{"formula": "WRu2Pt", "sg": "P4/mmm", "xc": "r2SCAN", "atomic volume [Å³/atom]": 14}
{"formula": "ordered Cs0.5Li0.5SrI3", "sg": "R3", "xc": "r2SCAN+rVV10", "atomic volume [Å³/atom]": 45}
{"formula": "LiBaCrF6", "sg": "P21/c", "xc": "r2SCAN+U", "atomic volume [Å³/atom]": 13}
{"formula": "Ca2CuTaO6", "sg": "P21/m", "xc": "r2SCAN", "atomic volume [Å³/atom]": 12}